CuInSe2(103) with an AgGaS2(103) overlayer
functional: r2SCAN+rVV10
W_sep: 1.45 J/m^2
minimum distance across the interface d_min: 2.30 Å
dipole-induced potential shift at the interface: 0.678 eV

R-3m Ba2NF(10-14) on I-42d MgGeP2(001)
functional: r2SCAN+rVV10
W_sep: 1.61 J/m^2
minimum distance across the interface d_min: 1.61 Å
dipole-induced potential shift at the interface: -2.59 eV

amorphous SiO2/HfO2 with an oxide layer of 50% Nd and 50% Sr
functional: r2SCAN
remark: a learned potential made the glass
threshold voltage shift: -1.01 V
change in thickness on adding the layer: 2.66 Å
energy per cation with respect to the bulk crystalline oxide: -0.700 eV

LaCu2(10-10) deposited on BPO4(100)
functional: r2SCAN+rVV10 with HSE06 band edges
remark: this method failed a lab check: a barrier's change between two metals on one substrate
n-SBH: 4.15 eV
p-SBH: 5.48 eV

BiBrTe/GeH bilayer
functional: r2SCAN+rVV10
adhesion energy: 8.04 meV/Å^2
interlayer separation: 2.83 Å
interface dipole (ID): -0.0151 eV

Sb2Te(0001) with a WC(10-11) overlayer
functional: r2SCAN+rVV10
W_sep: 1.54 J/m^2
minimum distance across the interface d_min: 2.71 Å
work function difference (WC minus Sb2Te): -0.0670 eV

MoSi2(110) with a ThNi2(0001) overlayer
functional: r2SCAN+rVV10
W_sep: 4.05 J/m^2
minimum distance across the interface d_min: 2.27 Å
work function difference (ThNi2 minus MoSi2): 0.630 eV

TeO2/MoTe2 bilayer
functional: r2SCAN+rVV10
adhesion energy: 15.9 meV/Å^2
interlayer separation: 3.36 Å
interface dipole (ID): -0.0511 eV

single-layer GaS/Ag(110) interface
functional: r2SCAN+rVV10 with HSE06 band edges
remark: this method failed a lab check: a barrier's change between two contacts, against spectra
n-SBH: 0.395 eV
p-SBH: 2.88 eV

Fm-3m Al(111) on Pbca ZnSb(010), fit 3
functional: r2SCAN+rVV10
remark: this method failed a lab check: work of separation
W_sep: 1.08 J/m^2

Sc2S3(001) with a Cu2O(110) overlayer
functional: r2SCAN+rVV10
W_sep: 1.51 J/m^2
minimum distance across the interface d_min: 2.05 Å
dipole-induced potential shift at the interface: -0.0994 eV

BaO2(001) with a Si(100) overlayer
functional: r2SCAN+rVV10
W_sep: 5.87 J/m^2
minimum distance across the interface d_min: 1.73 Å
dipole-induced potential shift at the interface: 3.70 eV

InBO3(10-11) with an InTaO4(010) overlayer
functional: r2SCAN+rVV10
W_sep: 1.47 J/m^2
minimum distance across the interface d_min: 2.10 Å
dipole-induced potential shift at the interface: 0.266 eV

In2SbP (I-42d)
functional: r2SCAN+rVV10
atomic volume: 29.7 Å³ per atom

AlN(10-10)/hexagonal CdSe(10-10) heterojunction
functional: r2SCAN+rVV10 with HSE06 band edges
barrier height for holes going from AlN to CdSe: -1.32 eV
barrier height for electrons going from CdSe to AlN: 2.87 eV

Sr-doped Al at 550 K
functional: r2SCAN
intergranular segregation free energy: -1.71 eV
segregation energy at the most favorable site: -2.55 eV
misfit volume ΔV: 25.8 Å3